DFT results

| Formula | Space group | Case | Method | Remark | Result | experiment |
|---|---|---|---|---|---|---|
| CsSrI3 | P1 | - | DFT-PBE | - | density 3.634 g/cm³; mean distance to the nearest neighbour 3.411 Å; lattice constant a 6.494 Å; lattice constant b 6.497 Å; lattice constant c 6.513 Å; mean distance from the I site to its 2 nearest neighbours 3.253 Å | CsSrI3 (Cmcm): density = 4.25 g/cm³ (single crystal, Eu-doped) |
| YGaO<sub>3</sub> | R-3c | - | DFT-PBE | - | density 6.038 g/cm³; mean distance to the nearest neighbour 2.039 Å; lattice constant a 5.492 Å; lattice constant c 13.05 Å; mean distance from the Ga site to its 6 nearest neighbours 1.994 Å | - |
| PtSeTe | P3m1 | P3m1 order with 100% unlike pairs | r²SCAN+D3(BJ) | - | density 9.907 g/cm³; mean distance to the nearest neighbour 2.604 Å | - |
| AgIn | P-6m2 | - | DFT-PBEsol | - | density 9.283 g/cm³; mean distance to the nearest neighbour 2.923 Å; lattice constant a 3.179 Å; lattice constant c 4.551 Å; mean distance from the In site to its 12 nearest neighbours 3.051 Å | - |
| NaTaO<sub>3</sub> (sodium tantalate) | R3c | - | DFT (r2SCAN) | - | density 7.070 g/cm³; mean distance to the nearest neighbour 2.027 Å; lattice constant a 5.486 Å; lattice constant c 13.62 Å; mean distance from the Na site to its 6 nearest neighbours 2.508 Å | NaTaO3 (perovskite type, Pnma): density = 7.119 g/cm³ (X-ray cell volume) |
| Sn<sub>2</sub>Sb<sub>2</sub>Te<sub>5</sub> | P-1 | ordered P-1 structure with 39% unlike-atom pairs | DFT-PBEsol | - | density 6.373 g/cm³; mean distance to the nearest neighbour 2.985 Å; lattice constant a 7.534 Å; lattice constant b 7.538 Å; lattice constant c 11.51 Å | - |
| Au<sub>2</sub>H<sub>2</sub>PCl | Pm | - | PBE+D3(BJ) | - | density 7.006 g/cm³; mean distance to the nearest neighbour 1.655 Å; lattice constant a 3.721 Å; lattice constant b 4.531 Å; lattice constant c 6.627 Å; β of the conventional cell 101.2 ° | - |
| Zn<sub>2</sub>SnSe<sub>2</sub>Te | P3m1 | at a pressure of 1.5 GPa | DFT-PBE | - | density 5.608 g/cm³; mean distance to the nearest neighbour 2.600 Å; mean distance from the Zn site to its 6 nearest neighbours 2.993 Å | - |
| Ge<sub>2</sub>SbInS<sub>5</sub> | P3m1 | - | rev-vdW-DF2 | - | density 4.585 g/cm³; mean distance to the nearest neighbour 2.652 Å; lattice constant a 3.852 Å; lattice constant c 15.28 Å; mean distance from the In site to its 6 nearest neighbours 2.689 Å | - |
| double perovskite K<sub>2</sub>AgSbCl<sub>6</sub> | - | - | DFT-PBEsol | - | density 3.011 g/cm³; mean distance to the nearest neighbour 2.831 Å; lattice constant a 10.47 Å; mean distance from the K site to its 12 nearest neighbours 3.702 Å | - |
| Mg2CdWO6 | Imm2, No. 44 | - | DFT (r2SCAN) | - | density 4.914 g/cm³; mean distance to the nearest neighbour 1.922 Å; lattice constant a 6.061 Å; lattice constant b 6.344 Å; lattice constant c 7.748 Å; mean distance from the Mg site to its 5 nearest neighbours 2.088 Å | - |
| TiMoN<sub>2</sub> | Pmm2 | - | DFT-PBEsol | - | density 7.443 g/cm³; mean distance to the nearest neighbour 2.128 Å; lattice constant a 2.749 Å; lattice constant b 2.842 Å; lattice constant c 4.906 Å; mean distance from the Ti site to its 6 nearest neighbours 2.133 Å | - |
| Cr<sub>4</sub>CN<sub>3</sub> | Pm-3m | - | DFT-PBEsol | not the ground state | density 6.592 g/cm³; mean distance to the nearest neighbour 2.021 Å; lattice constant a 4.041 Å; mean distance from the Cr site to its 6 nearest neighbours 2.021 Å | - |
| SbBPAs | R3m | - | DFT-PBEsol | - | density 4.866 g/cm³; mean distance to the nearest neighbour 2.137 Å; lattice constant a 3.517 Å; lattice constant c 22.80 Å; mean distance from the Sb site to its 4 nearest neighbours 2.779 Å | - |
| KNbSe<sub>3</sub> | R3m | - | DFT (r2SCAN) | - | density 4.425 g/cm³; mean distance to the nearest neighbour 2.631 Å; lattice constant a 7.232 Å; lattice constant c 9.170 Å; mean distance from the Se site to its 2 nearest neighbours 2.630 Å | - |
| Sc<sub>2</sub>Pb<sub>2</sub>CP<sub>2</sub> | P-6m2 | - | DFT-PBE | - | density 6.077 g/cm³; mean distance to the nearest neighbour 2.413 Å; lattice constant a 3.950 Å; lattice constant c 11.70 Å; mean distance from the Pb site to its first shell of neighbours 2.490 Å | - |